{"compound": "Heusler Ni2ZrGa(110)", "space_group": "Fm-3m", "method": "RPBE", "adsorption energy of H by RPBE [eV]": -0.64, "adsorption energy of OH by RPBE [eV]": -1.28, "adsorption energy of H less that of OH by RPBE [eV]": 0.64}
{"compound": "La3Cu4Sn4 intermetallic", "space_group": "Immm", "system": "(011) facet, slab: large", "method": "RPBE", "adsorption energy of H by RPBE [eV]": -0.15, "adsorption energy of O by RPBE [eV]": -0.95, "adsorption energy of H less that of O by RPBE [eV]": 0.80}
{"compound": "Mn3MoS6 (manganese molybdenum sulfide)", "space_group": "P-1", "system": "(-213) facet", "method": "RPBE", "adsorption energy of H by RPBE [eV]": 0.12}
{"compound": "Ir3Ge4 (iridium germanide)", "space_group": "C2/m", "system": "(11-1) facet", "method": "RPBE", "adsorption energy of H by RPBE [eV]": -0.42, "adsorption energy of OH by RPBE [eV]": -0.18, "adsorption energy of H less that of OH by RPBE [eV]": -0.24}
{"compound": "InWO4 (indium tungsten oxide)", "space_group": "P-3m1", "system": "(0001) facet", "method": "RPBE", "remark": "relaxed again to a c axis 11% longer than its try's", "adsorption energy of H by RPBE [eV]": 0.95}
{"compound": "Cu6Au intermetallic", "space_group": "R-3m", "method": "RPBE", "adsorption energy of H by RPBE [eV]": -0.09}
{"compound": "U2Ni21B6 (uranium nickel boride)", "space_group": "Fm-3m", "system": "(111) facet", "method": "RPBE", "adsorption energy of H by RPBE [eV]": -0.54, "adsorption energy of CH3 by RPBE [eV]": 0.60, "adsorption energy of H less that of CH3 by RPBE [eV]": -1.13}
{"compound": "Fe13Ge3 (iron germanide)", "space_group": "Pm-3m", "system": "(110) facet, slab: large", "method": "RPBE", "adsorption energy of H by RPBE [eV]": -0.676}